When an M-phase (P21/c) ZrO2 (-111) film with 6 layers of metal ions and vacuum on both sides (1 Zr of the second cation layer replaced by Mg, with 1 O vacancy, per 44 Å² cell, no adsorbates) is calculated with LDA on r²SCAN+rVV10 geometries (remark: the same calculation in r2SCAN+rVV10 missed its lab check; includes a move of the O vacancy to the surface), the Mg segregation energy relative to the central layer of the film, negative for favorable segregation is -0.810 eV per Mg.

When a slab model of the orthorhombic Pca21 HfO2 (001) surface (free-standing, 6 cation layers) (polar axis [001], 1×2 slab with 2 OH⁻ added to the positively poled face and 2 H⁺ to the negatively poled face, 1 Hf replaced by Mg and 1 O removed per 52 Å² cell, Mg in the outermost cation layer of the negatively poled face) is calculated with r²SCAN on r²SCAN+rVV10 geometries (remark: the same calculation in r2SCAN+rVV10 missed its lab check; the doped film is only metastable with the dopants in the middle; includes a lasting rearrangement of the host with the dopants in the middle; includes a rearrangement of a face with the dopants in the middle), the Mg segregation energy relative to the central layer of the film, negative for favorable segregation is -0.566 eV per Mg.